DFT results

diamond cubic Si (Fd-3m), interstitial Al, charge +2, spin 1/2, about Td symmetry, nucleus: Si with 4 Si at 2.35 to 2.36 Å, 4.85 Å from the atom with the most spin, mean of 4 alike by HSE06 (remark: the isotropic part lacks core polarization) → eigenvalue of A(²⁹Si) closest to zero -48.7 MHz, ²⁹Si principal hyperfine coupling constant (intermediate in magnitude) -48.7 MHz, ²⁹Si principal hyperfine coupling constant of largest magnitude -68.1 MHz
β-Si3N4, (V_N–Al_Si) defect complex, charge -1, spin 1/2, on the N site with 3 Si at a mean 1.73 Å, about Cs symmetry, nucleus: Si with 3 N at 1.75 to 1.76 Å, 3.02 Å from the atom with the most spin by HSE06 (remark: the isotropic part lacks core polarization) → eigenvalue of A(²⁹Si) closest to zero -537 MHz, ²⁹Si principal hyperfine coupling constant (intermediate in magnitude) -542 MHz, ²⁹Si principal hyperfine coupling constant of largest magnitude -633 MHz
sapphire (Al2O3), (V_Al–Si_Al) defect complex, charge -1, spin 1/2, about C1 symmetry, nucleus: Si with 6 O at 1.75 to 1.88 Å, part of the defect, 5.48 Å from the atom with the most spin by HSE06 (remark: the isotropic part lacks core polarization) → eigenvalue of A(²⁹Si) closest to zero 0.00 MHz, ²⁹Si principal hyperfine coupling constant (intermediate in magnitude) 0.28 MHz, ²⁹Si principal hyperfine coupling constant of largest magnitude 0.30 MHz
tetragonal ZrSiO4 (I4_1/amd), V_O defect, charge -1, spin 1/2, about Cs symmetry, nucleus: Si with 3 O at 1.68 to 1.69 Å, 3.25 Å from the atom with the most spin by HSE06 (remark: the isotropic part lacks core polarization) → eigenvalue of A(²⁹Si) closest to zero 45.9 MHz, ²⁹Si principal hyperfine coupling constant (intermediate in magnitude) 50.9 MHz, ²⁹Si principal hyperfine coupling constant of largest magnitude 54.6 MHz
4H-SiC, W_Si defect, 4H polytype, charge 0, spin 1, on the quasi-cubic site of Si, about C3v symmetry, nucleus: Si with 4 C at 1.87 to 1.91 Å, 3.03 Å from the atom with the most spin, mean of 3 alike by HSE06 (remark: the isotropic part lacks core polarization) → eigenvalue of A(²⁹Si) closest to zero -32.8 MHz, ²⁹Si principal hyperfine coupling constant (intermediate in magnitude) -33.3 MHz, ²⁹Si principal hyperfine coupling constant of largest magnitude -37.5 MHz
Si2N2O (Cmc21), N on O's site, charge 0, spin 1/2, about Cs symmetry, nucleus: Si with 4 N at 1.70 to 1.72 Å, 1.7 Å from the atom with the most spin, mean of 2 alike by HSE06 (remark: the isotropic part lacks core polarization) → eigenvalue of A(²⁹Si) closest to zero 30.8 MHz, ²⁹Si principal hyperfine coupling constant (intermediate in magnitude) 33.3 MHz, ²⁹Si principal hyperfine coupling constant of largest magnitude 34.0 MHz
alpha-quartz SiO2 (P3_221), (O_i–Sn_Si) defect complex, charge +2, spin 1, about C1 symmetry, nucleus: Si with 4 O at 1.56 to 1.92 Å, 2.77 Å from the atom with the most spin by HSE06 (remark: the isotropic part lacks core polarization) → eigenvalue of A(²⁹Si) closest to zero -5.96 MHz, ²⁹Si principal hyperfine coupling constant (intermediate in magnitude) -6.14 MHz, ²⁹Si principal hyperfine coupling constant of largest magnitude -14.2 MHz
wurtzite ZnO (P63mc), Si on Zn's site next to a vacancy of Zn, charge +2, spin 1, about Cs symmetry, nucleus: Si with 4 O at 1.62 to 1.68 Å, part of the defect, 4.85 Å from the atom with the most spin by HSE06 (remark: the isotropic part lacks core polarization) → eigenvalue of A(²⁹Si) closest to zero -0.12 MHz, ²⁹Si principal hyperfine coupling constant (intermediate in magnitude) 0.19 MHz, ²⁹Si principal hyperfine coupling constant of largest magnitude 0.21 MHz